Compound & Case & Functional & Remark & Activation barrier relative to the adsorbed reactant [eV] \\
\hline
the reaction AlCl* → Al* + Cl* on Al/Rh-terminated RhAl(110) precovered with 7.9 P per nm² & 1.01 nm² cell & r2SCAN+rVV10//rev-vdW-DF2 & the same calculation in rev-vdW-DF2 missed its lab check on clean surfaces' barriers; the surface itself rearranges; the layer rearranges into a lower form than its reference; the layer has a lower arrangement that the search missed; the barrier may be too high, as the path starts above the reactants' lowest state; counts from the reactant's rearranged layer; the top may be too high, as its layer is in a higher form than the reactant's; the search may have missed a lower arrangement of the layer & 2.33 \\